* isolated Cr⁰–Co⁰ atom pair, energies in the center-of-mass system, classical scattering by the repulsive branch of the lowest state identified: scalar-relativistic ωB97M-V (remark: not checked against measurements) momentum-transfer cross section (at 100 eV) 2.90 Å², momentum-transfer cross section (at 300 eV) 1.83 Å², momentum-transfer cross section (at 1000 eV) 1.01 Å², momentum-transfer cross section (at 3000 eV) 0.531 Å²
* gas-phase dissociative electron attachment e⁻ + Ru(CO)3(CNMe) → Ru(CO)2(CNMe)⁻ + CO, CNMe: methyl isocyanide: PBE0-D3(BJ)//ωB97X-D3(BJ) (remark: not checked against measurements) thermochemical threshold energy at 0 K 0.64 eV
* non-crystalline SiO2 of normal mass density from a bond-switching simulation, reaction Si-O + NH3 → Si-NH2 + H-O of one molecule with one Si-O bond, single site chosen for a low-energy product: bond length 1.64 Å, Si under attack with 4 O neighbors, departing O with 2 Si neighbors and a bond angle of 143°: r2SCAN+rVV10 (remark: the glass is a bond-switching model; rough, as the saddle's unstable mode wasn't resolved) zero-point correction to the transition-state energy (relative to the free gas and the empty glass) 0.09 eV
* amorphous Si3N4 with surface densities of 4.3 NH2 and 4.3 NH per nm², reaction BuNH2 → C4H10N* + H* (by N-H scission, opening one of the surface's Si-N bonds; BuNH2 = butylamine), A = 1.16 nm², P = 10 Pa: transition-state theory on HSE06-D3(BJ)//r2SCAN+rVV10 (remark: r2SCAN+rVV10 missed its lab check on sticking probabilities; its edge-sharing tetrahedra may be unusually reactive; one patch of a glass that a learned potential made; the slab has a lower form; with estimated vibrations) log10 of the rate constant of the reaction from the adsorbed state in s⁻¹ (250 °C) -2.1
* cubic diamond (carbon), Nb_C, q = -1, 2 unpaired spins: DFT (r2SCAN) displacement of Nb from the lattice site 0.00 Å
* bixbyite In2O3 (Ia-3), vacancy of O next to interstitial H, net spin 0 μB at charge +3 and 1 μB at charge +2: hybrid DFT (HSE06) (remark: one charge is never the lowest (negative U); the pair isn't bound at some charges) transition level above valence band (+3/+2) 2.27 eV, transition level below conduction band (+3/+2) 0.34 eV
* free-standing HfO2 slab (parent phase: polar orthorhombic Pca21, orientation: (101), cation layers: 8), polar axis [001], (1×2) surface cell of 73 Å² with 3 × (OH⁻ adsorbed on the P+ surface, H⁺ on the P− surface): r2SCAN on r2SCAN+rVV10 geometries (remark: not checked against measurements) energy of the crystal that it was cut from relative to the bulk monoclinic (P21/c) phase 61.7 meV per cation
* clean Cu2O(111), ordered monolayer of the phosphonic acid C12H11O3P (R-PO(OH)2 → RPO3H* + H*, R = biphenyl-4-yl, H* on a surface anion), 3.23 molecules/nm², 1 per cell: optB88-vdW on rev-vdW-DF2 geometries (remark: this kind of calculation missed its lab check; such changes were mostly too negative; a non-stoichiometric surface may be more stable; includes a rearrangement of the surface) change in work function on coating (the step in the vacuum level, with no band bending) -0.91 eV
* TiO2 in the rutile structure with Ti partially replaced by Al and Ta (1 and 1, respectively, in 8 formula units), (110) layer lattice-matched by strain to IrO2, lowest in energy of the arrangements tried, Cm space group, parent rutile cell axes with a ≤ b: DFT (PBEsol) (remark: not checked against measurements; for one orientation of the dopants; undoped rutile TiO2 comes out much too soft; includes local shifts around the defects) mean polar displacement of Ti along a 0.042 Å, mean polar displacement of Ti along b 0.042 Å, mean polar displacement of Ti along c 0.165 Å
* non-crystalline In–Ga–Zn oxide with [In]:[Ga]:[Zn] = 1:1:2, O atom (neighbours Zn at 1.85 Å (which has 3 O), Zn at 2.01 Å (4 O), Zn at 2.02 Å (4 O), In at 2.24 Å (6 O)), quenched, defect-free, sample ID 1, 1 eV broadening applied, energy calibrant: measured ZnO peak: LAK with a full core hole on r2SCAN geometries (remark: not checked against measurements; a learned potential made the glass) peak cross-section of the O K-edge absorption (1st of 4 peaks) 0.89 Mb, peak cross-section of the O K-edge absorption (2nd of 4 peaks) 0.71 Mb, peak cross-section of the O K-edge absorption (3rd of 4 peaks) 0.69 Mb, peak cross-section of the O K-edge absorption (4th of 4 peaks) 0.32 Mb
* low-density non-crystalline InGaZnO4 (mass density 4.75 g/cm³), O atom (bonded to 1 In, 1 Ga and 1 Zn; 3.79 Å from the defect) at an O vacancy (charge 0; the missing O was bonded to 2 In, 1 Ga and 1 Zn; nearest metals Ga at 2.0 Å, Zn at 2.5 Å, In at 2.6 Å, In at 2.9 Å and Zn at 3.3 Å): DFT (r2SCAN) (remark: such values missed their lab check; a learned potential made the glass) quadrupole coupling C_Q of ¹⁷O 5.39 MHz, field-gradient asymmetry η 0.18
* periodic (001) heterostructure of rutile-structured TiO2 and HfO2, 3 and 1 cation planes in turn, stress-free, space group Imma: DD-PBE0 on r2SCAN+rVV10 geometries (remark: not checked against measurements) computed band gap 3.50 eV
* Yb substituting for Hf at the 180° domain wall on (010) in ferroelectric orthorhombic (Pca2_1) Hf0.5Zr0.5O2, sign change of the tetragonal order parameter at a locally Pbca wall, polar sheets in register, layer-by-layer cation order along c, charge -1 defect at (x, y, z) = (0, 0, 0) of the nonpolar parent cell, one every 53 Å² of wall: LDA on r2SCAN+rVV10 geometries (remark: not checked against measurements; uncorrected for its images' field, which can attract the wall) binding energy to the wall (positive if they attract) 0.032 eV, size of its energy difference between the two domains 0.001 eV
* H2 adsorbed on Si-terminated ZrSi2(021) (axes c < a < b): rev-vdW-DF2 zero-point energy change on adsorption 0.13 eV, net Bader charge on the adsorbate -0.09 e, work function change on adsorption (one adsorbate per 0.92 nm²) -0.20 eV, highest harmonic wavenumber of the adsorbate 3395 cm-1
* five-coordinate site of ScF3(100), ligand transfer F* + AlCl(CH3)2 → Cl* + AlF(CH3)2, which hands Cl to a top Sc atom (originally bonded to 5 F), lateral cell area of 1.62 nm²: HSE06-D3(BJ)//r2SCAN+rVV10 (remark: r2SCAN+rVV10 missed its lab check on barriers; a lower path may exist; no saddle was found) activation barrier (from the adsorbed state) 2.13 eV
* gas-phase dissociative electron attachment e⁻ + Si(NMe2)2(OEt) → Si(NMe2)2 + OEt⁻: PBE0-D3(BJ)//ωB97X-D3(BJ) (remark: not checked against measurements) thermochemical threshold energy at 0 K 1.38 eV
* the reaction Al(CH3)* + H* → Al* + CH4* on Al/Co-terminated CoAl(110): harmonic transition-state theory on r2SCAN+rVV10//rev-vdW-DF2 (remark: the same calculation in rev-vdW-DF2 missed its lab check on barriers; a lower path, on which other bonds change too, may exist; the slab's lower magnetic state isn't used) log10 of the forward rate constant in s⁻¹ (200 °C, per site at unit coverages) -10.4, log10 of the forward rate constant in s⁻¹ (300 °C, per site at unit coverages) -6.4, log10 of the forward rate constant in s⁻¹ (400 °C, per site at unit coverages) -3.6, log10 of the backward rate constant in s⁻¹ (300 °C, per site at unit coverages) 3.5
* IrAl (Pm-3m), free-standing 1.33 nm diameter [111] nanowire, 54 atoms per repeat, as Al27Ir27: DFT (r2SCAN) (remark: this method missed its lab check on elements' work functions; magnetic here, unlike the bulk, perhaps spuriously) work function 5.01 eV
* gas-phase dissociative ionization e⁻ + Mg(iPr)Cl → MgCl⁺ + iPr + 2 e⁻: B2GP-PLYP-D3(BJ)//ωB97X-D3(BJ) (remark: not checked against measurements) thermochemical threshold energy at 0 K 9.87 eV
* splitting of an adsorbed SiHSiH molecule into 2 SiH adspecies on Ru(10-11): rev-vdW-DF2 (remark: not checked against measurements; an adsorbate has partly split) reaction energy (each species adsorbed separately) -0.05 eV
* C_Se in freestanding 1L WSe2 (2H phase, biaxial strain ε = −2%): hybrid DFT (HSE06) most stable charge with Fermi level in mid gap 0.00 e, highest stable charge 0.00 e, lowest stable charge -1 e
* the first transition state in the aqueous cleavage of the Ti-N bond of Ti(OH)3-NHTi(OH)3 (a cluster model of the oxidised surface of a nitride of Ti) by HF2⁻, 3 further explicit waters, etchant at 1 mol/L, a path on which the metal first binds the new group; at this point: Ti-F forms: ωB97M-V/SMD//B3LYP-D4 Ti-N Wiberg bond order (bond to the leaving group) 0.57, intrinsic atomic orbital charge on the central Ti 1.49 e, intrinsic atomic orbital charge on the leaving N -0.96 e, Ti-F Wiberg bond order (forming bond) 0.04
* the gas-phase dissociation TiEtCl3⁺ → TiCl3 + C2H5⁺: ωB97M-V//ωB97X-D3(BJ) (remark: not checked against measurements; unsure, as CCSD(T) disagrees) dissociation energy at 0 K 0.66 eV
* polar Pca2₁ HfO2 with cation-site fractions of 3.12% Y and 3.12% Ta, σ = 0, Hf30YTaO64 SQS (one configuration), homogeneous P reversal through Pbcm, O anions traversing the metal planes: HSE06 on r2SCAN+rVV10 geometries computed band gap (at the transition state) 5.41 eV
* H/Si0.5Ge0.5(100)-(2×1) (two H per dimer, one on each atom), reaction Si-H* + aniline → Si-NHPh* + H2, A = 1.22 nm², P = 10 Pa: transition-state theory on HSE06-D3(BJ)//r2SCAN+rVV10 (remark: r2SCAN+rVV10 missed its lab check on sticking probabilities; one random arrangement of the alloy) Arrhenius activation energy of the reaction from the adsorbed state (250 °C) 1.50 eV, log10 of the rate constant of the reaction from the adsorbed state in s⁻¹ (250 °C) -2.9, log10 of the reverse rate constant in s⁻¹ (250 °C) -5.6, log10 of the reaction probability per collision (250 °C) -15.2
* the reaction AlBr3* → AlBr2* + Br* on W(110): RPBE//rev-vdW-DF2 (remark: a pose with a barely broken bond is lower) activation barrier from the adsorbed reactant 0.02 eV
* the reaction CH3CCH* → CH3CC* + H* on Rh(111): RPBE//rev-vdW-DF2 activation barrier from the adsorbed reactant 1.06 eV, energy of the transition state relative to the gas-phase reactant -0.80 eV
* SiH3(NEt2) adsorbed on fluorinated α-Al2O3(0001), with 15.3 bridging F per nm², molecular adsorption, coverage 0.73 nm⁻²: r2SCAN+rVV10 (remark: not checked against measurements) adsorption energy (negative if bound) -0.44 eV
* Si(111), with one H on each top Si atom, then modified (H replaced by Br: 2.6 per nm²), recoil ejection of Br from the surface, kick along the outward normal to the Br atom, which has 1 Br-Si bond to the surface and is outermost, 1.15 nm² cell at 0 K, one trajectory after a recoil of 4.817 eV: r2SCAN molecular dynamics rise of the Br (at 16.19 fs) 0.53 Å, rise of the Br (at 33.79 fs) 1.03 Å, rise of the Br (at 55.79 fs) 1.54 Å, rise of the Br (at 82.19 fs) 2.02 Å, rise of the Br (at 117.39 fs) 2.51 Å
* an isolated pair of neutral Fe and Re atoms, lowest electronic state found, relative to the separate atoms: scalar-relativistic Hartree-Fock (remark: not checked against measurements) interaction energy (0.7 Å apart) 703.0 eV, interaction energy (0.8 Å apart) 392.7 eV, interaction energy (0.9 Å apart) 227.8 eV
* non-crystalline In–Ga–Zn oxide with [In]:[Ga]:[Zn] = 3:1:2, O atom (bonded to 2 In and 1 Ga; 3.29 Å from the defect) at an O vacancy (charge +2; the missing O was bonded to 1 In, 1 Ga and 2 Zn; nearest metals Zn at 2.6 Å, Zn at 2.9 Å, Ga at 3.1 Å, In at 3.1 Å and In at 3.4 Å): LAK on r2SCAN geometries (remark: such values missed their lab check; a learned potential made the glass; includes a lasting rearrangement of the glass) quadrupole coupling C_Q of ¹⁷O 4.46 MHz
* reaction SnH3Cl(g) + e⁻ → SnH3⁺(g) + Cl⁻(g) + e⁻: ωB97M-V//ωB97X-D3(BJ) (remark: not checked against measurements) thermochemical threshold energy at 0 K 7.94 eV